BEEF-vdW on rev-vdW-DF2 geometries gives an ordered monolayer of the alcohol C12H26O (R-OH → RO* + H*, R = dodecyl, H* on a surface anion) on (-111) face of bare monoclinic ZrO2 (4.51 × 10¹⁴ molecules/cm², 2 per cell) (remark: this kind of calculation missed its lab check; such changes were mostly too negative; protons moved, so the layer isn't quite the equation's product) a change in work function after coating, taken as the vacuum-level step with band bending neglected of -1.40 eV.
BEEF-vdW on rev-vdW-DF2 geometries gives an ordered monolayer of the thiol C12H23F3S (R-SH → RS* + ½ H2, R = 12,12,12-trifluorododecyl) on pristine (111) facet of Cu (3.04 × 10¹⁴ molecules/cm², 1 per cell) (remark: this kind of calculation missed its lab check; without the metal adatoms that real thiolates bind; such changes were mostly too negative) an overlayer-induced change in work function ΔW of -0.13 eV.
BEEF-vdW on rev-vdW-DF2 geometries predicts that an ordered monolayer of the amine C18H39N (R-NH2 → RNH2*, R = octadecyl) on bare anatase TiO2(101) (3.45 molecules per nm², 2 per cell) (remark: this kind of calculation missed its lab check; such changes were mostly too negative) has a change in work function after coating, taken as the vacuum-level step with band bending neglected of -2.17 eV.
BEEF-vdW on rev-vdW-DF2 geometries predicts that an ordered monolayer of the thiol C18H38S (R-SH → RS* + H*, R = octadecyl, H* on a surface anion) on bare monoclinic HfO2(001) (2.53 molecules per nm², 2 per cell) (remark: this kind of calculation missed its lab check; such changes were mostly too negative; includes a rearrangement of the surface) has a change in work function after coating, taken as the vacuum-level step with band bending neglected of -0.53 eV.
BEEF-vdW on rev-vdW-DF2 geometries predicts that an ordered monolayer of the phosphonic acid C8H19O3P (R-PO(OH)2 → RPO3H* + ½ H2, R = octyl) on pristine (110) facet of W (3.54 × 10¹⁴ molecules/cm², 1 per cell) (remark: this kind of calculation missed its lab check; such changes were mostly too negative) has an overlayer-induced change in work function ΔW of -2.08 eV.
BEEF-vdW on rev-vdW-DF2 geometries predicts that an ordered monolayer of the alcohol C12H26O (R-OH → RO* + H*, R = dodecyl, H* on a surface anion) on bare (111) surface of Cu2O (3.23 × 10¹⁴ molecules/cm², 1 per cell) (remark: this kind of calculation missed its lab check; such changes were mostly too negative; a non-stoichiometric surface may be more stable; protons moved, so the layer isn't quite the equation's product; includes a rearrangement of the surface) has a change in work function after coating, taken as the vacuum-level step with band bending neglected of -1.89 eV.
r2SCAN+rVV10 on rev-vdW-DF2 geometries predicts that an ordered monolayer of the aminosilane C16H21NSi (O-H* + R-SiMe2(NMe2) → O-SiMe2R* + HNMe2, R = biphenyl-4-yl) on hydroxylated α-Al2O3(0001), with 15.3 bridging OH per nm² (2.56 molecules per nm², 2 per cell) (remark: this kind of calculation missed its lab check; such changes were mostly too negative) has a change in work function after coating, taken as the vacuum-level step with band bending neglected of 0.39 eV.
BEEF-vdW on rev-vdW-DF2 geometries gives an ordered monolayer of the phosphonic acid C4H11O3P (R-PO(OH)2 → RPO3H* + ½ H2, R = butyl) on bare Ru(0001) (4.54 molecules per nm², 2 per cell) (remark: this kind of calculation missed its lab check; such changes were mostly too negative) an overlayer-induced change in work function ΔW of -2.51 eV.